First-principles data

amorphous InGaZnO4 of low density (5.53 g/cm³), In atom (bonded to 5 O at 2.05 to 2.22 Å) (the higher in coupling of 2 such), defect-free, quenched sample 1
functional: DFT (r2SCAN)
remark: such values missed their lab check, which had only other elements; a learned potential made the glass
quadrupole coupling constant C_Q of ¹¹⁵In: 163 MHz
quadrupolar asymmetry: 0.53